| crystal | case | functional | remark | result |
|---|---|---|---|---|
| amorphous ternary oxide containing indium and zinc in a mole ratio of 2 to 1 | O atom (neighbours In at 2.06 Å (which has 5 O), In at 2.18 Å (6 O), In at 2.19 Å (5 O), In at 2.25 Å (5 O); 2.39 Å from the defect) at an O vacancy holding two H (charge 0; as two H on metals; the missing O was bonded to 4 In; nearest metals In at 1.9 Å, In at 2.1 Å, In at 2.4 Å, In at 2.6 Å and In at 3.4 Å) | LAK ΔSCF on r²SCAN geometries | not checked against measurements; a learned potential made the glass | core-level O 1s binding-energy shift (relative to its element's mean in the defect-free film) 0.31 eV |
| monoclinic HfO2(010) sandwiched between TiN(001) electrodes | O atom (bonded to 2 Hf at 2.00 to 2.09 Å and 1 Ti at 2.02 Å; 2.7 Å from the defect's centre; 2.0 Å into the monoclinic HfO2(010) from the electrode's outer plane) at an O vacancy (2.2 Å into the monoclinic HfO2(010) from the electrode's outer plane) in a stack | PBEsol ΔSCF on r²SCAN geometries | atoms' shifts narrowly missed their lab check; one small model of the interface; the stack has a lower, rebuilt form | core-level O 1s binding-energy shift (relative to the same atom without the defect) -0.02 eV; initial-state part of the O 1s shift (relative to the same atom without the defect) 0.07 eV; final-state (screening) part of the O 1s shift (relative to the same atom without the defect) -0.09 eV |
| SiO2-covered Si(001) | O atom (bonded to 2 Si at 1.60 to 1.66 Å with an angle of 138°; 1.6 Å from the defect's centre; 0.8 Å into the Si from the interface) at a Si dangling bond (backed by two Si and one O) (charge +1; 1.7 Å into the Si from the interface) in a stack | HSE06 ΔSCF | atoms' shifts narrowly missed their lab check; one small model of the interface; includes this model's interface dipole | core-level O 1s binding-energy shift (relative to the mean line inside the amorphous SiO2 without the defect) -0.56 eV |
| monoclinic HfO2(001)/amorphous SiO2 stack | O atom (bonded to 2 Si at 1.58 to 1.69 Å with an angle of 123°; 2.4 Å from the defect's centre; 6.1 Å into the amorphous SiO2 from the interface) at an O vacancy (charge +2; 4.9 Å into the amorphous SiO2 from the interface) in a stack | r²SCAN ΔSCF on HSE06 geometries | atoms' shifts narrowly missed their lab check; one small model of the interface; a final state kept from drawing electrons into an empty level; includes this model's interface dipole | core-level O 1s binding-energy shift (relative to the mean line inside the monoclinic HfO2 without the defect) 4.73 eV |
| chlorinated rutile TiO2(110), with 2.6 terminal Cl and 2.6 bridging Cl per nm² | O atom (bonded to Ru; one of 2 alike) of intact adsorbed RuO4, adsorbed at a surface density of 0.87 × 10¹⁴ per cm² | HSE06 ΔSCF on r²SCAN+rVV10 geometries | not checked against measurements; less sure, as electrons probably drifted into a level that the hole pulls down | core-level O 1s binding-energy shift (relative to O bonded to Ru in gaseous RuO4) -0.96 eV |
| bilayer of a-ZrO2 on top of a-Al2O3 | O atom (bonded to 2 Zr at 1.92 to 1.93 Å with an angle of 151°; 2.9 Å from the defect's centre; 2.9 Å into the amorphous ZrO2 from the interface) at an O vacancy (charge 0; 5.7 Å into the amorphous ZrO2 from the interface) in a stack | r²SCAN ΔSCF on HSE06 geometries | atoms' shifts narrowly missed their lab check; one small model of the interface; includes a wider rearrangement of the stack | core-level O 1s binding-energy shift (relative to the same atom without the defect) 0.10 eV |
| a-In2O3 | O atom (neighbours In at 2.14 Å (which has 6 O), In at 2.16 Å (6 O), In at 2.16 Å (6 O), In at 2.20 Å (6 O)), sample 5, generated by quenching, no defect introduced | HSE06 ΔSCF on r²SCAN geometries | not checked against measurements; a learned potential made the glass | core-level O 1s binding-energy shift (relative to its element's mean in the defect-free film) 0.43 eV |
| amorphous In-Ga oxide (In:Ga = 3:1) | O atom (neighbours Ga at 1.91 Å (which has 4 O), Ga at 2.06 Å (5 O), In at 2.24 Å (6 O), In at 2.30 Å (5 O); 2.44 Å from the defect) at an O vacancy (charge 0; the missing O was bonded to 2 In and 1 Ga; nearest metals In at 1.9 Å, In at 2.1 Å, Ga at 2.1 Å, In at 3.4 Å and In at 3.5 Å) | HSE06 ΔSCF on r²SCAN geometries | not checked against measurements; a learned potential made the glass; it may ionize in a larger cell | core-level O 1s binding-energy shift (relative to its element's mean in the defect-free film) 0.07 eV |